Calculated properties

Formula & Symmetry & System & Functional & Remark & Result \\
\hline
AlN(0001), with three F for every four top Al atoms & - & surface Al atom (bonded to 3 N, and to S of the adsorbate; 1.8 Å below the adsorbate-free surface's top heavy atom) beside intact adsorbed EtSH, coverage 1.00 per nm² & PBEsol ΔSCF on r2SCAN+rVV10 geometries & its lab check passed, but had no case like this; the slab has an unscreened polarization field; the slab's own field lowers the top's lines by roughly 0.55 eV against the substrate's; its calibration, in a metal, may not carry over; a bond of the surface opens & core-level Al 2p3/2 binding energy (from the vacuum level of the adsorbate-free surface, calibrated to one measured line) 79.91 eV \\
bare (111)-oriented platinum surface & - & C atom (in CO; bonded to O, and to 2 Pt of the surface) of the adsorbed product of the step CoCp(CO)2 → Co(C5H5)(CO)* + CO*, coverage 0.94 × 10¹⁴ cm⁻² & RPBE ΔSCF on r2SCAN+rVV10 geometries & its lab check passed, but had no case like this; not fully relaxed in its magnetic state; the product may have lower forms & core-level C 1s binding energy (from the Fermi level, calibrated to one measured line) 285.96 eV \\
(001) face of silicon (2×1 structure, rest of the surface covered with H) & - & band of the Ge-Si stretch of SiH3 bonded to Ge (one mode per cell) at the reacting site after the step SiH3Cl(g) → SiH3* + Cl* (at neighbouring atoms of two dimers in one row (bare Ge and bare Ge)), slab model with a cell area of 2.4 nm² & rev-vdW-DF2 & the product may have lower forms & mean length of the stretching bonds 2.392 Å \\
a free-standing (101) film of 8 cation layers cut from polar orthorhombic (Pca21) Hf0.5Zr0.5O2 & - & polar axis c, Hf and Zr in alternate planes, with 1 HCl taken up on each face per 37 Å² cell & r2SCAN+rVV10 & not checked against measurements; it may have no barrier to the lower form; only metastable & effective coordination number in cation layer 7 (counted from the polarization's positive face) 6.1; effective coordination number in cation layer 8 (counted from the polarization's positive face) 5.5 \\
La2O3 (0001) facet (hexagonal phase, hydroxylated with OH, rearranged) after an areal HF uptake of 6.7 nm⁻² & - & removal of one surface atom as LaF3(g), in-plane supercell area: 1.20 nm2 & HSE06//r2SCAN+rVV10 & not checked against measurements; a rebuilt layer, which a real surface needn't reach; an upper bound & removal energy (at the easiest site found, with any ligands taken from the surface) 4.09 eV \\
substitutional N on the O site near the interface of Al2O3 on GaN(0001) & - & a-Al2O3/GaN(0001) Ga-face, interface 1, 4.7 Å into the a-Al2O3, site bonded to 3 Al & HISS & one site in one model; the same calculation in HSE06 missed its lab check & transition level above valence band of GaN (+1/0) 0.28 eV; transition level above valence band of GaN (0/-1) 1.56 eV \\
hydroxylated α-Al2O3(0001) surface with 15.3 bridging OH groups per nm² & - & ordered monolayer of the aminosilane C15H33NSi (O-H* + R-SiMe2(NMe2) → O-SiMe2R* + HNMe2, R = undec-10-enyl), Γ = 2.56 molecules nm⁻², 2/cell & rev-vdW-DF2 & this kind of calculation missed its lab check; such tilts were far too large & mean tilt of the tails from the surface normal 53.5 degrees \\
amorphous Ga-Zn oxide (Ga:Zn = 1:1) & - & defect-free & r2SCAN ΔSCF & such values missed their lab check; a learned potential made the glass & change in the mean binding-energy difference O 1s less Zn 2p (relative to crystalline ZnO, highest of 8 quenched samples) 0.03 eV; scatter (1σ) of the change in the mean binding-energy difference O 1s less Zn 2p (over 8 quenched samples) 0.1 eV \\
clean anatase TiO2(101) & - & C atom (bonded to O and Co; one of 2 alike) of intact adsorbed CoCp(CO)2, coverage 0.86 × 10¹⁴ cm⁻² & r2SCAN ΔSCF on r2SCAN+rVV10 geometries & not checked against measurements; less sure, as electrons probably drifted into a level that the hole pulls down & core-level C 1s binding-energy shift (relative to C bonded to O and Co in gaseous CoCp(CO)2) -0.12 eV; final-state (screening) part of the C 1s shift (relative to C bonded to O and Co in gaseous CoCp(CO)2) -0.98 eV \\
the reaction AlF3* → AlF2* + F* on Al-terminated Al3Ta(110) precovered with 8.6 C per nm² & - & 1.4 nm² cell & optB88-vdW//rev-vdW-DF2 & the same calculation in rev-vdW-DF2 missed its lab check on clean surfaces' barriers; the surface itself rearranges; the layer rearranges into a lower form than its reference; the layer has a lower arrangement that the search missed; counts from the reactant's rearranged layer; the top may be too high, as its layer is in a higher form than the reactant's; may include a further rebuilding of the surface & activation barrier from the adsorbed reactant 0.59 eV \\
gas-phase abstraction by NH2 from the iridium dicarbonyl Ir(EtCp)(CO)2, yielding Ir(cyclo[C(CHCH3)CHCHCHCH])(CO)2 and NH3 & - & - & transition-state theory with Eckart tunneling on r2SCAN-D4//ωB97X-D3(BJ) & not checked against measurements & log10 of the rate constant in cm³ molecule⁻¹ s⁻¹ (100 °C, high-pressure limit) -13.2; log10 of the rate constant in cm³ molecule⁻¹ s⁻¹ (200 °C, high-pressure limit) -13.2; log10 of the rate constant in cm³ molecule⁻¹ s⁻¹ (300 °C, high-pressure limit) -13.2; log10 of the rate constant in cm³ molecule⁻¹ s⁻¹ (400 °C, high-pressure limit) -13.1 \\
cubic MgZn3Se4 & P-43m, No. 215 & point defect Pt_Zn, ordered alloy & DD-RSH-CAM & - & emission width at 300 K (hole capture at charge -1) 0.49 eV \\
otherwise clean Si0.5Ge0.5(001)-2×1, strained to the lattice of Si (−2.0%) & - & reaction GaCH3* → Ga* + CH3* (decomposition of an adsorbed fragment; the group's CH3 moves to a surface Ge atom that is two bonds from its site) bridging the two atoms of one dimer (Si and Si), 2.36 nm² cell & RPBE//r2SCAN+rVV10 & not checked against measurements; one random arrangement of the alloy; the initial surface has a lower form; the surface rearranged as it relaxed & reaction energy -0.71 eV; reaction energy (to the product, at the best site found) -0.98 eV \\
gaseous P(NH2)(OtBu)2 & - & name: aminobis(tert-butoxy)phosphine & ωB97M-V//ωB97X-D3(BJ) & not checked against measurements & vertical ionization energy 8.36 eV; adiabatic ionization energy 7.35 eV \\
gaseous W(CO)4(PH3) & - & name: tetracarbonyl(phosphine)tungsten & binary-encounter-Bethe (BEB) theory on G0W0 levels//ωB97X-D3(BJ) & not checked against measurements & total electron-impact ionization cross section at 50 eV 22.4 Å²; total electron-impact ionization cross section at 70 eV 23.8 Å²; total electron-impact ionization cross section at 100 eV 23.4 Å²; total electron-impact ionization cross section at 200 eV 19.0 Å²; total electron-impact ionization cross section at 500 eV 11.4 Å²; total electron-impact ionization cross section at 1000 eV 6.97 Å² \\
bare MgO(100) & - & F atom (bonded to C, and to Mg of the surface; F-C 1.52 Å, F-surface Mg 2.08 Å) of intact adsorbed hexafluorobutadiene, coverage 0.71 per nm² & HSE06 ΔSCF on r2SCAN+rVV10 geometries & not checked against measurements; at best metastable, as a reacted form is lower & core-level F 1s binding-energy shift (relative to F bonded to C in gaseous C4F6, 1.35 Å from its heavy neighbour) -3.66 eV \\